Calculated properties

Crystal	Symmetry	Method	Ps [μC cm⁻²]
hexagonal Li3FeSi2O7	#173	r2SCAN, at 0 K, by one route	5.4